First-principles data

The band of the antisymmetric C-H stretch of CH3 bonded to N (the 3rd highest in wavenumber of 3 such; one mode per cell) at the reacting site after the step O-H* + Hf(NEtMe)4 → O-Hf(NEtMe)3* + HNEtMe on α-cristobalite SiO2(101) with 4.9 single silanols per nm² (1.6 nm² cell) was studied in rev-vdW-DF2 (remark: the product may have lower forms), where its ⟨d⟩ of the stretching bonds equals 1.111 Å.

The band of the antisymmetric Si-H stretch of SiH3 bonded to Si (2 modes per cell) at the reacting site after the step SiH4(g) → SiH3* + H* (at the two atoms of one dimer (bare Si and bare Si)) on clean 2×1-reconstructed Si(001) surface (2.4 nm² cell) was studied in rev-vdW-DF2 (remark: the product may have lower forms), where its ⟨d⟩ of the stretching bonds equals 1.497 Å.